First-principles data

A-La2O3, vanadium at the lanthanum position, charge +1, spin 1/2, about Cs symmetry, nucleus: La with 7 O at 2.37 to 2.72 Å, 3.97 Å from the atom with the most spin, mean of 2 alike by HSE06 hybrid DFT (remark: hardly checked against measurements for such a metal; the isotropic part lacks core polarization) => principal ¹³⁹La hyperfine coupling of smallest magnitude -2.17 MHz, intermediate-magnitude principal value of the ¹³⁹La hyperfine tensor -2.58 MHz, ¹³⁹La A-tensor principal component (largest in magnitude) -3.14 MHz